Computed values

r²SCAN predicts that Cu$_2$InAlTe$_4$ (No. 121) has a frequency of the lowest Γ-point optical mode (negative values denote imaginary frequencies) of 52.60 cm⁻¹, a direction-averaged lattice contribution to the thermal conductivity at 300 K of 8.258 W m-1 K-1, a lattice contribution to the thermal conductivity normal to the c axis at 300 K of 8.728 W m-1 K-1, a lattice thermal conductivity in the c direction at 300 K of 7.316 W m-1 K-1 and an average lattice thermal conductivity of the isotopically pure crystal at 300 K of 8.390 W m-1 K-1.
PBEsol gives MgCd2S2Se (P1) (remark: doubtful: it relaxed to a cell whose proportions differ from the given one's by over 8%) a frequency of the lowest Γ-point optical mode (negative values denote imaginary frequencies) of 50.24 cm⁻¹.
rVV10 predicts that ZrTiSnSe$_6$ (No. 156) has a mean atomic volume of 25 Å³ per atom.
r²SCAN gives SrAgLiGe$_2$ (No. 119) (fixed SrAgCuGe$_2$ cell) (remark: without LO-TO splitting) a highest-frequency Γ mode without LO–TO splitting of 377 cm⁻¹.
rVV10 predicts that ZrVI6 (P-31m) (at 2 GPa) (remark: not the ground state) has a net spin moment of 0.3 μB per atom.
r²SCAN gives TaVGe (No. 69) a ρ$_{calc}$ of 10.83 g/cc, a mean nearest-neighbor separation of 2.556 Å, an a-axis length of 5.178 Å, a cell parameter along the b axis of 8.345 Å, a c-axis length of 8.648 Å and a ⟨d$_{NN}$⟩ (V site, 15-fold coordination) of 2.995 Å.
PET-OMat-S (machine-learned potential) predicts that MoSi2-type Ti$_2$Pd (No. 139) (remark: without LO-TO splitting) has a highest-frequency Γ mode without LO–TO splitting of 310 cm⁻¹.
HSE06 gives Ti$_2$Hg (No. 139) a mean atomic volume of 18 Å³ per atom.
BEEF-vdW predicts that NbFeCoSi (No. 216) has a B$_0$ of 217 GPa.
DD-RSH-CAM gives RbKCa$_2$P$_2$ (No. 99) a computed energy band gap of 2.5 eV.
r²SCAN predicts that Zr$_2$GaSb$_3$ (No. 115) (+3.6% shear, axes [100] and [001]) has a mean density of states in a window of roughly ±0.2 eV centred on E$_F$ of 0.345 states/eV per atom, a ΔE vs. the undeformed cell of 5.061 meV/atom and a stress in shear of 2.001 GPa.
r²SCAN gives Mg4Si3GeN8 (P1) (+2.4% uniaxial strain along [010]) a computed energy band gap of 4.2 eV.
PBEsol predicts that Cu$_3$CdZn$_2$Te$_6$ (No. 156) has a mean density of states in a window of roughly ±0.4 eV centred on E$_F$ of 0.485 states/eV per atom.
HSE06 predicts that YGaGe$_2$ (No. 123) has a computed energy band gap of 0.0 eV.
optPBE-vdW predicts that InSn (P4/mmm) (-2% uniaxial strain along [100]) (remark: doubtful: the k-mesh, or the interpolation on it, may be too coarse; without LO-TO splitting) has a highest-frequency Γ mode without LO–TO splitting of 83 cm⁻¹.
rMS-RPBEl gives Mg$_2$CdZnO$_4$ (No. 115) ((001)-plane biaxial strain: +3%) a ΔE vs. the undeformed cell of 4.954 meV/atom and a mean in-plane stress (negative in compression) of 1.907 GPa.
DD-r2SCANH gives Sc$_2$InYN$_4$ (No. 65) a computed smallest direct gap of 1.785 eV.
PET-OMat-S (machine-learned potential) gives NbP2 (C2/m) (+2.4% uniaxial strain along [010]) (remark: without LO-TO splitting) a highest-frequency Γ mode without LO–TO splitting of 395 cm⁻¹.
r²SCAN predicts that CaAg$_3$Ga (No. 107) has a mean density of states in a window of roughly ±0.2 eV centred on E$_F$ of 0.394 states/eV per atom, an unscreened plasma energy averaged over polarisation directions of 5.684 eV, an intraband plasma frequency ω$_p$ (E ∥ ab) of 5.606 eV, an intraband plasma energy for polarisation parallel to the c axis of 5.839 eV, a (ρλ)_avg over directions of 13.05 10⁻¹⁶ Ω m² and an in-plane ρ$_0$ × λ (⊥ c) of 13.16 10⁻¹⁶ Ω m².
PBEsol+DMFT gives MnRh$_2$Sn (No. 139) a computed energy band gap of 0.0 eV.
HSE06 predicts that D019 Fe$_3$Ga (uniaxial [0001] strain of +0.8%) (remark: doubtful; without LO-TO splitting) has a highest-frequency Γ mode without LO–TO splitting of 292 cm⁻¹.
r²SCAN gives V$_2$In$_2$N (No. 166) a ρ$_{calc}$ of 7.298 g/cc, a mean nearest-neighbor separation of 2.338 Å and a ⟨d$_{NN}$⟩ (V site, 3-fold coordination) of 2.016 Å.
r2SCAN+D4 predicts that CdAgCl$_3$ (No. 162) has a computed smallest direct gap of 2.832 eV.
PBEsol gives Mg$_3$Y$_6$AlIn$_2$ (No. 71) an E$_f$ of -0.4 eV per atom.
HLE16 predicts that CaCu$_2$SiTe$_4$ (No. 121) has a one-third of the trace of the high-frequency dielectric tensor of 6.747 and a mean long-wavelength refractive index of 2.598.
HSE06 predicts that CuAl$_2$Si (No. 194) has a mean atomic volume of 16 Å³ per atom.
AK13 predicts that ordered SrS$_{0.2}$Se$_{0.8}$ (No. 139) (remark: doubtful) has an effective mass of electrons of 0.52 m0.
HSE06 gives Zr$_4$Al$_5$B$_3$ (No. 187) a mean density of states in a window of roughly ±0.4 eV centred on E$_F$ of 0.121 states/eV per atom and a highest Gamma-point phonon wavenumber of the calculated cell of 627.0 cm⁻¹.
GW (G0W0@PBEsol) predicts that InAl3P4 (R3m) (on the lattice of InAl3As4) has a computed smallest direct gap of 2.047 eV.
MS1 predicts that TaNb2N (Cmmm) has a mean atomic volume of 15 Å³ per atom.
r²SCAN gives barium titanate (BaTiO$_3$) (No. 38) (+2.25% shear, axes [001] and [010]) a ΔE vs. the undeformed cell of 0.387 meV/atom and a stress in shear of 0.443 GPa.
r²SCAN gives Sc$_2$AsO$_2$ (No. 139) an E$_f$ of -2.8 eV per atom.